DFT results

- Cd2CaCs3F9 [P-3m1]: r²SCAN E_form -3.07 eV per atom
- Ru3MnSc2 [P63/mmc]: r²SCAN E_form -0.40 eV per atom
- BaPt2GaSi [P4/nmm]: r²SCAN E_form -0.88 eV per atom
- C6H15ClN2O [P21]: r2SCAN+rVV10 E_form -0.36 eV per atom
- Sn2TaS2 [P63/mmc]: r2SCAN+rVV10 E_form -0.67 eV per atom
- CaMnTi(PO4)3 [Cc]: r2SCAN+U E_form -2.77 eV per atom
- ZnZr2 [I4/mcm]: r²SCAN E_form -0.21 eV per atom
- BeLa2Sb4 [P-4m2]: r2SCAN+rVV10 E_form -0.90 eV per atom
- CrTlBr3 [Pm-3m]: r2SCAN+U+rVV10 E_form -0.93 eV per atom
- NpCa4N5 [I4/m]: r²SCAN E_form -1.32 eV per atom
- H3O7UV [P21/c]: r2SCAN+rVV10 E_form -2.20 eV per atom
- Hf6Ni16Si7 [Fm-3m]: r²SCAN E_form -0.79 eV per atom
- AgNa3Cl6 [P21/c]: r2SCAN+rVV10 E_form -1.42 eV per atom
- CsInSe2 [C2/c]: r2SCAN+rVV10 E_form -1.16 eV per atom
- Sc2RhCuGa4 [Amm2]: r²SCAN E_form -0.69 eV per atom
- Ni4CrZr [F-43m]: r²SCAN E_form -0.29 eV per atom